Calculations on RbZnCoH₆ (P312) with RPA@r2SCAN (remark: doubtful: it includes the strain energy of another functional's geometry) yield a heat of formation of -0.08 eV/atom. Calculations on Au₃CoIn₂ (P3m1) with optB88-vdW (remark: doubtful: it includes the strain energy of another functional's geometry) yield a heat of formation of 0.19 eV/atom. With r2SCAN, we obtain for InAl4P4As (I-4) a heat of formation of -0.65 eV/atom. Calculations on InGaN₂ (P3m1) with PET-OMAD-S (machine-learned potential) yield a heat of formation of -0.24 eV/atom. Calculations on HgAlSbSe (R3m) with r2SCAN yield a heat of formation of -0.35 eV/atom. With PBEsol, we obtain for ReFe₅Ni (R3m) a heat of formation of 0.15 eV/atom. Calculations on Hf₅NbCo₄ (P4/mmm) with r2SCAN yield a heat of formation of -0.31 eV/atom. Calculations on Sr₃Fe₂SnSe₉ (P3̄m1) with HSE06 (remark: doubtful: it includes the strain energy of another functional's geometry) yield a heat of formation of -0.72 eV/atom.